DFT results

Compound	Space group	System	Functional	Remark	Electron affinity χ [eV]
LiNbO2	R3m	(11-20) surface, 7.2 Å film	DFT (PBEsol)	-	2.9
Hg1 Po1 Se2	C2/m	two-dimensional structure, 2 layers	MGGAC	-	4.0
CdSnZnO3 (cadmium tin zinc oxide)	P21/m	(010) facet, 4.4 Å film	r²SCAN+D3(BJ)	-	4.0
Li2SrSnSe4 (lithium strontium tin selenide)	I-42m	(100) facet, 10.5 Å film	DFT (PBEsol)	-	4.3
Cl1 H1 S1 Zr1	R3m	two-dimensional structure, 1 layer	r²SCAN+D3(BJ)	doubtful	4.5
Ga1 In1 P1 Sb1(100)	Pmm2	10.5 Å film	DFT (r2SCAN)	-	4.0
RhPoBr	C2/m	sheet, 2 layers	r²SCAN+D3(BJ)	-	4.1
TlI3	Pnma	(001) surface, 4.8 Å film	WC	-	3.9
SnPt2Se6 (tin platinum selenide)	P-31m	two-dimensional structure, 2 layers	optB88-vdW	-	4.7
alpha-CaF2(311)	-	6.5 Å film	vdW-DF3-opt2	-	2.4
CaAl2Te4	P4/nbm	(100) surface, 12.0 Å film	DFT (r2SCAN)	-	3.8
Ge1 Pb4 Te5(11-20)	R-3m	8.9 Å film	rSCAN	-	3.9
LaSbO4	I41/a	(001) surface, 5.8 Å film	hybrid DFT (HSE06)	-	3.5
Mo2RuTe4 (molybdenum ruthenium telluride)	P-1	(001) facet, 14.1 Å film	hybrid DFT (HSE06)	-	4.5
HfS2 (hafnium sulfide)	R-3m	two-dimensional structure, 3 layers	DFT (LDA)	-	5.6
BaBi2O6 (barium bismuth oxide)	P-31m	(10-11) facet, 14.8 Å film	hybrid DFT (HSE06)	-	5.1